Computed values

- CaPt2O4 [P42/mmc], neutral antisite platinum on the calcium sublattice, 28-atom cell, chemical potentials of the pure elements: MACE-MPA-0 (machine-learned potential) defect formation energy 7.45 eV
- LiZnCl3 [C2/m], neutral Cl interstitial, 30-atom cell, from the pure elements: DFT-LDA (remark: doubtful) defect formation energy 0.79 eV
- Co6AgCu [C2/m], neutral antisite silver on the cobalt sublattice (next to 3 Ag, 8 Co and 1 Cu), 32-atom cell, chemical potentials of the pure elements: GGA-PBEsol defect formation energy 0.53 eV
- Ti4Pt4GeSi3 [R3m], neutral silicon vacancy (site 1 of 3), 36-atom cell, chemical potentials of the pure elements: SevenNet-0+D3(BJ) (machine-learned potential) defect formation energy 2.67 eV
- ScHf2ZrN4 [P2/m], neutral zirconium vacancy, 32-atom cell, chemical potentials of the pure elements: r²SCAN defect formation energy 2.53 eV
- MoCr4Pt [F-43m], neutral hydrogen interstitial, 24-atom cell, chemical potentials of the pure elements: PET-OMAD-S (machine-learned potential) defect formation energy 0.39 eV
- Mg2Nb2O7 [P-1], neutral niobium self-interstitial, 44-atom cell, chemical potentials of the pure elements: HSE defect formation energy 2.30 eV
- Ti3Nb2Al2C3 [R3m], neutral C vacancy (site 1 of 3), 40-atom cell, from the pure elements: PET-MAD-S 1.6 (machine-learned potential) defect formation energy 2.72 eV
- SnGe4Si [P1], neutral antisite tin on the germanium sublattice (site 3 of 8), 24-atom cell, chemical potentials of the pure elements: PET-OMat-S (machine-learned potential) defect formation energy 0.11 eV
- Ba8Mg [I4/mmm], neutral barium vacancy (next to 13 Ba and 1 Mg), Mg-rich limit, 27-atom supercell: GGA-PBEsol defect formation energy 0.83 eV
- InAl3P3As [C2], neutral indium vacancy, 48-atom cell, chemical potentials of the pure elements: GGA-PBEsol defect formation energy 2.92 eV
- YCu6Ge2 [P4/mmm], neutral yttrium vacancy, 36-atom cell, chemical potentials of the pure elements: HSE (remark: doubtful: it includes the strain energy of another functional's geometry) defect formation energy 4.16 eV
- berndtite (tin(IV) sulfide) [P-3m1], neutral hydrogen interstitial, S-rich limit, 27-atom supercell: SevenNet-0+D3(BJ) (machine-learned potential) defect formation energy -0.06 eV
- Hg3Zn3Se4Te2 [Cm], neutral Zn interstitial, 36-atom cell, from the pure elements: GGA-PBEsol defect formation energy 0.49 eV
- Al3B2As5 [I-4m2], neutral B vacancy, 50-atom cell, from the pure elements: GGA-PBEsol defect formation energy 1.14 eV
- ZrReS4, neutral rhenium vacancy in a sheet, 36-atom cell, chemical potentials of the pure elements: r²SCAN defect formation energy 3.47 eV